Computed values

ordered PtIn0.2Al0.8 (space group P4/mmm, no. 123) by DFT-PBEsol => mean density of states in a window of roughly ±0.2 eV centred on EF 0.302 states/eV per atom
ScCoF6 (space group R-3, no. 148), lattice fixed to that of TlCoF6 by DFT-PBEsol (remark: doubtful: the average over energy may be far from the value at the Fermi level itself, and can even change the other way) => mean density of states in a window of roughly ±0.2 eV centred on EF 0.824 states/eV per atom
PuSn (space group Fm-3m, no. 225) by LDA (VWN) (remark: not the ground state) => mean density of states in a window of roughly ±0.2 eV centred on EF 5.553 states/eV per atom, mean magnitude of the group velocity on the Fermi surface 1.021 10⁵ m/s, spin polarization near EF 72.90 %, largest single-site spin moment (m_max) 4.901 μB
CoPd3GeSi3 (space group Pm) by r2SCAN+rVV10 => mean density of states in a window of roughly ±0.2 eV centred on EF 0.260 states/eV per atom
Ti6IrBi (space group Pm-3, no. 200), under 6 GPa by r2SCAN+SOC => mean density of states in a window of roughly ±0.2 eV centred on EF 0.973 states/eV per atom
chromium monocarbide (CrC) (space group Fm-3m, no. 225), -3% biaxial strain in (001), no Poisson relaxation by DFT-PBEsol => mean density of states in a window of roughly ±0.2 eV centred on EF 0.964 states/eV per atom, mean magnitude of the group velocity on the Fermi surface 3.380 10⁵ m/s, largest single-site spin moment (m_max) 0.003 μB, strain energy Es 38.72 meV/atom, mean biaxial stress (tension positive) -29.25 GPa
PtPd2Zn6 (space group C2/m, no. 12), -2.25% biaxial strain in (001), no Poisson relaxation by DFT-PBEsol => mean density of states in a window of roughly ±0.2 eV centred on EF 0.253 states/eV per atom, strain energy Es 14.97 meV/atom, mean biaxial stress (tension positive) -8.148 GPa
2H-tantalum diselenide by DFT (LDA) => mean density of states in a window of roughly ±0.2 eV centred on EF 0.840 states/eV per atom